Si on Ta's site in amorphous Ni50Ta50 (mean over sites) was studied in RPBE on r2SCAN geometries (remark: the same calculation in r2SCAN missed its lab check; a learned potential made the glass; some hops differ from the host atom's; only 2 sites gave a value; sites were chosen for an easy hop of the host's atom), where its ΔE_a vs Ta self-diffusion, vacancy hop (barrier difference − binding) equals 0.42 eV. Within PBEsol on rescaled r2SCAN geometries, an unsupported nanowire of diameter 1.54 nm with its axis along [110], made of cubic Nb (space group Im3̄m) (48 atoms per period) (remark: functionals differ widely on its moments; its moments gain little, and may vanish with more k-points) is found to have a maximum atomic magnetic moment of 0.00 μ_B. The ligand transfer F* + SnCl4 → Cl* + SnFCl3, which hands Cl to a top Al atom (originally bonded to 3 O and 3 F) on fluorinated α-Al2O3(0001), with 15.3 F per nm² (1.37 nm² cell) was studied in r2SCAN+rVV10 (remark: this method missed its lab check on barriers; a lower path may exist; a surface atom is also pulled from its site), where its E_a from the adsorbed state equals 2.69 eV, its apparent activation barrier relative to the separated reactants equals 2.33 eV and its reverse reaction barrier with an intermediate as the initial state equals 0.24 eV. Within HSE06, the W_{Hf}-Si_{Hf} associate in m-HfO₂ (charge -1, spin 1/2, about C1 symmetry, nucleus: Si with 3 O at 1.67 to 1.70 Å, part of the defect, 4.2 Å from the atom with the most spin) (remark: may be spin-contaminated; the isotropic part lacks core polarization) is found to have an A_iso(²⁹Si) of 1749 MHz and an anisotropic ²⁹Si hyperfine constant b (A∥ = a + 2b) of 59.3 MHz. An Auᵢ center in GaN (charge +1, atom: Au with 2 N at 1.97 to 2.04 Å and 4 Ga at 2.26 to 2.73 Å, part of the defect) was studied in r²SCAN, where its net Bader charge on Au in the ground state equals 0.05 e. Within r2SCAN ΔSCF on r2SCAN+rVV10 geometries, an O atom (in CO; bonded to C) of the adsorbed product of the step CCTBA → CO* + C11H10Co2O5* (CCTBA dissociates at its Co-C bond) on adsorbate-free Ir (111) facet (0.98 nm⁻² coverage) (remark: its lab check passed, but had no case like this; the product may have lower forms) is found to have a BE(O 1s) relative to the Fermi edge with single-line experimental calibration of 530.05 eV. Within r2SCAN with semicore states, an In atom (bonded to 5 O at 2.04 to 2.23 Å) in indium gallium oxide (amorphous, 2 In per 1 Ga) (pristine, quenched model 6) (remark: such values missed their lab check, which had only other elements; a learned potential made the glass) is found to have a ¹¹⁵In quadrupole coupling C_Q (eQV_zz/h) of 222 MHz. Within r2SCAN+rVV10 with PBEsol's Born charges and ε∞, a rutile cell of 16 TiO₂ formula units in which 1 Er and 1 Ta occupy Ti sites (single-domain Cm phase, lowest-energy configuration sampled, clamped at its stress-free lattice, 0 K, parent rutile axes ordered a ≤ b) (remark: this method missed its lab check; the rutile cell can't hold a distortion that may lower it; a very soft mode makes the permittivity uncertain along one axis; functionals disagree on how polar it is; the cell is polar, so this may be a frozen ferroelectric's response; undoped rutile TiO2 comes out much too soft) is found to have a min. principal dielectric constant (static) of 243, a principal static dielectric constant ε_2 (ε_1 ≤ ε_2 ≤ ε_3) of 357 and a highest principal value of the static permittivity tensor of 650. the 180° ferroelectric domain wall parallel to (010) in the polar orthorhombic (Pca2_1) phase of Hf₀.₈₀₆Ti₀.₁₉₄O₂ (tetragonal pattern uninterrupted at the wall, in-register polar layers, 216-site random-alloy model, one configuration only) was studied in r2SCAN+rVV10, where its monodomain lattice parameter a equals 5.215 Å, its lattice constant b (of a single domain) equals 4.957 Å and its unit-cell edge c of a single domain equals 5.002 Å. the 3rd TS for Si-N cleavage with H₂F₃⁻(aq) as the etching species and the Si(CH₃)(NH₂)₂-NHSiH₃ cluster standing in for SiCN (3 further explicit waters, etchant at 1 mol/L, associative path; at this point: Si-F forms) was studied in B3LYP-D4/C-PCM, where its distance between the central Si and the leaving N equals 1.767 Å, its imag. freq. (abs. value) equals 126 cm^-1, its forming Si–F bond distance equals 2.514 Å and its angle between the incoming and leaving groups at the reaction center equals 164 degrees. Within r2SCAN+rVV10, a free-standing (-111) film of 6 cation layers cut from monoclinic (P21/c) ZrO2 (with 2 H2O taken up on each face, doped with 1 La for Zr and 1 interstitial H per 44 Å² cell, dopants in the outermost cation layer) (remark: not checked against measurements) is found to have a mean effective co-ordination number of lanthanum of 6.6, a mean distance from La to its bonded neighbours of 2.421 Å, an average Bader effective charge of La of 2.16 e, a minimum La–H distance of 2.79 Å and an average change in host bond vectors far from the dopant sites of 0.01 Å. decomposition of adsorbed HfH(NH₂)Cl to adsorbed HfHCl and adsorbed NH₂ on Hf/N-terminated HfN(100) was studied in harmonic transition-state theory on r2SCAN+rVV10//rev-vdW-DF2 (remark: the same calculation in rev-vdW-DF2 missed its lab check on barriers), where its log10 of the forward rate coefficient in s⁻¹ at 200 °C equals -0.4, its log10 of the forward rate coefficient in s⁻¹ at 300 °C equals 1.9, its log10 of the forward rate coefficient in s⁻¹ at 400 °C equals 3.6 and its log10(k_rev/s⁻¹) at 300 °C, per site at unit coverages equals 9.1. An O atom (bonded to 2 Ga at 1.85 Å and 1 Zn at 1.92 Å; 2.8 Å from the defect's centre; 1.4 Å into the amorphous InGa3Zn2O8 from the interface) at interstitial O (charge -2; 0.8 Å into the amorphous InGa3Zn2O8 from the interface) in a stack of amorphous Al₂O₃/amorphous InGa₃Zn₂O₈ heterostructure was studied in PBEsol ΔSCF on HSE06 geometries (remark: atoms' shifts narrowly missed their lab check; one small model of the interface; includes a wider rearrangement of the stack; atoms move off their sites), where its ΔBE(O 1s) vs. the interior mean of defect-free amorphous InGa₃Zn₂O₈ equals -0.88 eV, its O 1s core-level shift in the initial-state approximation, relative to the average for atoms inside the amorphous InGa₃Zn₂O₈ in the absence of the defect equals -1.09 eV and its final-state term in ΔE_B(O 1s), taking the interior mean of the defect-free amorphous InGa₃Zn₂O₈ as zero equals 0.21 eV. An ordered alloy with Cr on 1 of 16 W sites in W (space group Im-3m) (neutral W15Cr cell of symmetry Pm-3m, in tension along [100], other stresses relaxed) was studied in r²SCAN (remark: run without spin, though a magnetic state lies lower at the highest stress), where its volume change at 15% tensile strain equals 5.0 %, its volume change at 17.5% tensile strain equals 5.3 % and its volume change at 20% tensile strain equals 5.2 %. Within HSE06, the Hᵢ-Sn_{Ge} associate in zincblende SiGe (an ordered alloy, charge 0, spin 1/2, about C3v symmetry, nucleus: Si with 1 H at 1.56 Å, 3 Ge at 2.39 Å and 1 Sn at 2.85 Å, 2.85 Å from the atom with the most spin) (remark: this charge is never the stable one; sensitive to the k-mesh) is found to have a Voronoi atomic spin population ρ of 0.062 electrons, a local p-channel spin population (PAW-sphere projection) of -0.007 electrons and a d-orbital spin population in the atom's PAW sphere of 0.018 electrons. a Pca2_1 Hf₀.₅Zr₀.₅O₂(111) ferroelectric capacitor with Rh(111) electrodes under short-circuit boundary conditions (6 cation planes thick, ordered alloy, fcc Rh strained to fit the film, abrupt single-domain model, polarization counted from cubic fluorite, with 1/2 H added for each outermost cation at its top interface, polarized away from the top interface, at the interface that the polarization points away from) was studied in r2SCAN+rVV10 (remark: not checked against measurements), where its height of the first electrode layer above the film's outermost cations equals 3.05 Å, its buckling of the interfacial electrode plane equals 0.17 Å, its Bader charge summed over the near half of the electrode, per interface area equals 1.55 e/nm², its mean Bader charge on the outermost hydrogen atoms of the film equals -0.18 e, its mean Bader charge on the outermost oxygen atoms of the film equals -1.23 e and its height of the film's outermost H atom relative to its last cation plane equals 2.26 Å. Within HSE06-D3(BJ) on r2SCAN+rVV10 geometries, one HCl molecule on free-standing monolayer h-BN with a triangular 16-atom hole (ten B and six N) whose 12 rim atoms are replaced by O (inequivalent top and bottom sides of the relaxed defect, top assigned to one of them by convention) (remark: r2SCAN+rVV10 missed its lab check on the few such cases measured) is found to have an E_ads,phys (upper side, < 0 if bound) of -0.290 eV. Within PBEsol at r2SCAN's lattice, a Hᵢ center in hexagonal La₂O₃ (space group P3̄m1) (charge -1, D3d symmetry, local vibrational mode: the highest of 3, 2-fold degenerate) is found to have an ω_harm (70-site cell, 1 k-point) of 958 cm^-1. A P_{Ga} center in GaP (charge -1, spin 1/2, about C3v symmetry, nucleus: Ga with 4 P at 2.35 to 2.37 Å, 3.99 Å from the atom with the most spin, mean of 6 alike) was studied in PBEsol on HSE06 geometries (remark: the isotropic part lacks core polarization), where its isotropic hf interaction constant a of ⁶⁹Ga equals -8.01 MHz and its ⁶⁹Ga anisotropic hyperfine parameter b (A∥ = a + 2b) equals 0.96 MHz. Within DD-PBE0 on HSE06 geometries, an Os_{Al} center in AlN (charge state -1, S = 1, approximately C_3v symmetry) is found to have a sum of Al atomic spin populations of 0.20 electrons, a sum of N atomic spin populations of 0.47 electrons and a sum of Os atomic spin populations of 1.33 electrons. An O atom (of a hydroxyl; neighbours Ga at 2.01 Å (which has 5 O), Ga at 2.11 Å (5 O), Zn at 2.19 Å (4 O); H at 0.967 Å; 0.97 Å from the defect) at interstitial H (charge -1; as a hydroxyl; nearest metals Ga at 2.5 Å, Zn at 2.6 Å, Ga at 2.7 Å, Zn at 2.8 Å and Ga at 3.0 Å) in gallium zinc oxide (amorphous, 5 Ga per 1 Zn) was studied in HSE06 ΔSCF on r2SCAN geometries (remark: a learned potential made the glass; metals trap two of the electrons; without the cell's charged background, about 0.2 eV higher per unit of positive charge), where its O 1s BE shift vs. mean O BE of the defect-free film equals 0.74 eV. The metal atom (of those within 4 Å) whose 1s level changes most at an O vacancy (charge +2) in non-crystalline In–Ga–Zn oxide with [In]:[Ga]:[Zn] = 3:2:1 was studied in HSE06 ΔSCF on r2SCAN geometries (remark: not checked against measurements; a learned potential made the glass; some sites aren't minima in HSE06; some sites include a lasting rearrangement of the glass), where its In 3d XPS BE shift variability between sites where the probed atom is In (1 SD, n = 18) equals 0.19 eV. HCOO on F-precovered Ru(0001) (11.8 F/nm²) (slab cell with a surface area of 1.02 nm²) was studied in rev-vdW-DF2, where its net atoms-in-molecules (AIM) charge of the adsorbate equals -0.37 e, its work-function difference between the surface with and without the adsorbate equals -0.50 eV and its largest harmonic frequency of the adsorbed species equals 3021 cm^-1. A Se_{O} center in monoclinic ZrO₂ (space group P2₁/c) (O site in a shell of 3 Zr, mean radius 2.09 Å, charge states 0 and -1 with net moments of 0 μB and 1 μB respectively) was studied in r²SCAN (remark: one charge would lose its carrier to a band; such values missed their lab check), where its structural relaxation energy of the q = 0 state from the atomic positions of the q = -1 state equals 0.57 eV, its Huang–Rhys factor S for relaxation in charge state 0 from the geometry of charge state -1 equals 11, its effective vibrational quantum ħΩ at charge 0 along the generalized coordinate Q between charge states 0 and -1 equals 39 meV and its effective vibrational quantum ħΩ at charge -1 along the generalized coordinate Q between charge states 0 and -1 equals 26 meV.